With r2SCAN+rVV10, we obtain for orthorhombic Pca2_1 ZrO2 doped with Sn on 3.12% of the cation sites, with uncompensated vacancies on 1.56% of the O sites (zero stress, single Zr31SnO63 SQS cell, homogeneous polarization switching with polar and spacer layers interchanged) an average volume per cation in the transition-state structure of 34.14 Å3 and a theoretical energy band gap (at the transition state) of 3.02 eV.

With GGA-PBEsol, we obtain for Ti at the coincidence interface of Ru(0001) with β-Si3N4(0001) (one solute atom per 1.58 nm², matched at 25:3 surface cells, rotated by 30°, Si3N4 strained by 2.6% and 2.6%) (remark: the same calculation in r2SCAN missed its lab check; an idealized interface, with no sites tried inside the Si3N4; includes a transfer of charge that parted faces wouldn't have) a free-surface minus interface segregation energy per solute atom (Rice-Wang, negative = embrittling), with the solute on the Si3N4 fracture surface of 0.91 eV.